Calculated properties

compound; symmetry; system; theory; remark; result
LiSn2Cl5; P1; +3% biaxial strain in the (001) plane, other dimensions held; LDA; -; calculated direct band gap 2.584 eV
orthorhombic C10H4F2O2Te; Pnma; -; HSE06+D3; -; "calculated direct band gap 3.726 eV; G_Hill 3.68 GPa; Young's modulus (Voigt–Reuss–Hill average) 9.76 GPa; ν (Hill average) 0.326"
orthorhombic barium bismuth iodide (Ba4BiI5); Immm; -; r2SCAN+rVV10; doubtful: the differences between the cells may be largely numerical noise or rounding; calculated direct band gap 1.498 eV
monoclinic Sr2CdO2I2; C2/m; using the Sr2ZnO2I2 cell parameters; r2SCAN-L; -; calculated direct band gap 3.720 eV
YCuSn2S4; P2/m; -; EV93; -; calculated direct band gap 0.892 eV
monoclinic ordered InGeTe0.75S0.25; Pm; -; r2SCAN+D3(BJ); doubtful: the gap is so narrow that the bands may be crossed or inverted; calculated direct band gap 0.113 eV
Cs4RbCuSb2; R-3m; +2% uniaxial strain along [1-100]; HSE06; -; "calculated direct band gap 1.489 eV; E_strained − E_unstrained 0.320 meV atom⁻¹; axial stress under uniaxial loading (tensile positive) 0.109 GPa"
monoclinic LiH2I; P21/m; +1.5% biaxial strain parallel to (001); revPBE0; -; calculated direct band gap 6.676 eV
triclinic ZnInAlSeTe3; P1; -; r2SCANh; -; calculated direct band gap 2.114 eV
monoclinic C3H9ClSi; P21/m; [001]–[010] shear strain: +3.6%; M08-SO; -; calculated direct band gap 9.109 eV
orthorhombic ordered Sr0.5Ca0.5La2O4; Amm2; -; MS-PBEl; -; calculated direct band gap 3.026 eV
orthorhombic barium magnesium lanthanum oxide (BaMgLa2O5); Immm; -; TASK; -; calculated direct band gap 4.364 eV
monoclinic Pb4Sn3S6Se; Cm; pressure: 2 GPa; r2SCAN; -; calculated direct band gap 0.231 eV
HfSn2PtS8; P3m1; +3.6% biaxial strain in the (0001) plane, other dimensions held; evGW0@PBEsol; -; "calculated direct band gap 2.170 eV; median optical transition energy 5.354 eV"
tetragonal cesium sodium osmium oxide (CsNaOsO4); I-4; -; r2SCAN; -; calculated direct band gap 1.439 eV
orthorhombic strontium gallium selenide (Sr2Ga2Se5); Ima2; -; GW (G0W0 from r2SCAN); -; calculated direct band gap 1.081 eV